Crystal; Symmetry; Method; Result
Pd3Sb; I4/mmm; r²SCAN; "shortest Pd–Sb distance 2.79 angstrom; nearest-neighbour Pd–Pd distance 2.80 angstrom"
KPu2F8; #12; r²SCAN; "shortest Pu–F distance 2.30 angstrom; shortest K–F distance 2.76 angstrom"
RhPtCu3; #12; r²SCAN; "nearest-neighbour Cu–Cu distance 2.49 angstrom; nearest-neighbour Rh–Rh distance 2.53 angstrom; shortest Rh–Cu distance 2.57 angstrom; shortest Pt–Cu distance 2.62 angstrom"
Zr3CoAu; #12; r²SCAN; "shortest Zr–Co distance 2.47 angstrom; nearest-neighbour Au–Au distance 2.70 angstrom"